First-principles data

crystal	space group	theory	remark	S-wave velocity of the polycrystalline material [km s⁻¹]	θD from elastic constants [K]
Ni8V	#139	DFT (PBEsol)	-	3.380	513.6
Rb2Na2HgP2	R-3m	DFT (PBEsol)	doubtful: two programs disagree under PBEsol	1.188	125.0
Ca6SeTe3S2	C2	PET-OMAD-S (machine-learned potential)	-	2.792	306.3
In3ZnLaBa	#156	HSE12	-	2.190	231.4
Sr4Po3S	Pm-3m	optB88-vdW	-	1.970	194.7
Cu3Nb	#139	DFT (PBEsol)	-	2.460	351.9
Zr2Y4CN5	#12	PET-OMat-S (machine-learned potential)	-	4.509	615.5
Sr3BaCs4As2Sb2	#42	PET-OMAD-S+D3(BJ) (machine-learned potential)	-	1.250	120.9
Cu4Ni2PtRh	#42	PET-OMat-S (machine-learned potential)	-	2.382	343.7
Li2In2STe3	C2	DFT (PBEsol)	-	1.616	174.2
Ba2PSbO6	Fm-3m	GAM	-	3.003	418.2
Ga2Al3CuO8	#44	MACE-MPA-0 (machine-learned potential)	-	4.099	633.1